Computed values

otherwise H-covered Si(110), band of the umbrella of SiH3 bonded to Ge (one mode per cell) at the reacting site before the step SiH3* → SiH* + H2(g) (at two bonded surface atoms (Ge-SiH3 and Ge-H)), 1.3 nm² cell / PBEsol (remark: not checked against measurements; rough, from few k-points) / infrared band strength per cell, summed over the two in-plane axes: 170 km/mol
an isolated pair of neutral K and Pt atoms, lowest electronic state found / scalar-relativistic r2SCAN / E_HOMO at R = 1.3 Å: -3.45 eV / E_HOMO at R = 1.4 Å: -3.47 eV / E_HOMO at R = 1.5 Å: -3.54 eV / E_HOMO at R = 1.6 Å: -3.66 eV / E_HOMO at R = 1.8 Å: -3.98 eV / E_HOMO at R = 2 Å: -4.28 eV
Σ29(730)[001] STGB in a bicrystal of fcc Cu / r²SCAN / distance from the centre of the largest interstitial void to the nearest atomic nucleus: 2.04 Å
amorphous InGaZnO4, O atom (bonded to 2 In and 1 Ga; 2.86 Å from the defect) at an O vacancy holding one H (charge -1; as H on metal; the missing O was bonded to 2 Ga and 1 Zn; nearest metals In at 2.0 Å, In at 2.1 Å, In at 2.4 Å, Ga at 2.8 Å and Ga at 3.5 Å) / HSE06 on r2SCAN geometries (remark: such values missed their lab check; a learned potential made the glass; it may ionize in a larger cell; metals trap two of the electrons, and in HSE06 such forms are almost never as stable as charge +1) / ¹⁷O quadrupolar coupling constant C_Q: -4.87 MHz